Calculated properties

Ti2CN in P4/mmm
functional: r2SCAN
average atomic basin volume of titanium from Bader analysis: 7.7 Å^3
average atomic basin volume of carbon from Bader analysis: 12.3 Å^3
average atomic basin volume of nitrogen from Bader analysis: 11.4 Å^3

Sr2Ir3Zn2 in C2/m
functional: r2SCAN
average atomic basin volume of strontium from Bader analysis: 17.8 Å^3
average atomic basin volume of iridium from Bader analysis: 24.7 Å^3
average atomic basin volume of zinc from Bader analysis: 15.8 Å^3

Sc5Ni3 in P63/mcm
functional: r2SCAN
average atomic basin volume of scandium from Bader analysis: 13.0 Å^3
average atomic basin volume of nickel from Bader analysis: 25.3 Å^3

triclinic C6H9ClN2O6P2 in P-1, no. 2
functional: r2SCAN+rVV10
average atomic basin volume of carbon from Bader analysis: 9.7 Å^3
average atomic basin volume of hydrogen from Bader analysis: 3.5 Å^3
average atomic basin volume of phosphorus from Bader analysis: 3.5 Å^3
average atomic basin volume of oxygen from Bader analysis: 17.7 Å^3
average atomic basin volume of nitrogen from Bader analysis: 12.8 Å^3
average atomic basin volume of chlorine from Bader analysis: 26.8 Å^3

rhombohedral Sc4PdPt2Au in R-3m, no. 166
functional: r2SCAN
average atomic basin volume of scandium from Bader analysis: 10.5 Å^3
average atomic basin volume of palladium from Bader analysis: 22.8 Å^3
average atomic basin volume of platinum from Bader analysis: 27.3 Å^3
average atomic basin volume of gold from Bader analysis: 25.9 Å^3

cubic barium bismuthate in Pm-3m, no. 221
functional: r2SCAN
average atomic basin volume of barium from Bader analysis: 24.7 Å^3
average atomic basin volume of bismuth from Bader analysis: 14.0 Å^3
average atomic basin volume of oxygen from Bader analysis: 14.9 Å^3

α-BiB3O6 in C2
functional: r2SCAN
average atomic basin volume of bismuth from Bader analysis: 20.4 Å^3
average atomic basin volume of boron from Bader analysis: 1.4 Å^3
average atomic basin volume of oxygen from Bader analysis: 14.8 Å^3

tetragonal MoZnAl2 in I4/mmm, no. 139
functional: r2SCAN
average atomic basin volume of molybdenum from Bader analysis: 23.3 Å^3
average atomic basin volume of zinc from Bader analysis: 14.2 Å^3
average atomic basin volume of aluminum from Bader analysis: 10.5 Å^3

monoclinic LiCo(CO3)(PO4) in P21, no. 4
functional: r2SCAN+U
average atomic basin volume of lithium from Bader analysis: 3.3 Å^3
average atomic basin volume of cobalt from Bader analysis: 6.9 Å^3
average atomic basin volume of carbon from Bader analysis: 3.4 Å^3
average atomic basin volume of phosphorus from Bader analysis: 2.8 Å^3
average atomic basin volume of oxygen from Bader analysis: 15.3 Å^3

tetragonal Ba2Ag3ZnBi4 in P-4m2, no. 115
functional: r2SCAN+rVV10
average atomic basin volume of barium from Bader analysis: 29.3 Å^3
average atomic basin volume of silver from Bader analysis: 24.0 Å^3
average atomic basin volume of zinc from Bader analysis: 19.8 Å^3
average atomic basin volume of bismuth from Bader analysis: 34.1 Å^3

cubic RhPtCuIn in F-43m, no. 216
functional: r2SCAN
average atomic basin volume of rhodium from Bader analysis: 16.5 Å^3
average atomic basin volume of platinum from Bader analysis: 19.0 Å^3
average atomic basin volume of copper from Bader analysis: 11.1 Å^3
average atomic basin volume of indium from Bader analysis: 13.4 Å^3

orthorhombic KCuF5 in Immm, no. 71
functional: r2SCAN
average atomic basin volume of potassium from Bader analysis: 19.2 Å^3
average atomic basin volume of copper from Bader analysis: 6.4 Å^3
average atomic basin volume of fluorine from Bader analysis: 14.3 Å^3